Computed values

compound & symmetry & case & method & magnetization M [μB/atom] \\
\hline
CsFe$_2$SiAs & I4mm, #107 & +1.5% biaxial strain in the (001) plane & PBE & 0.47 \\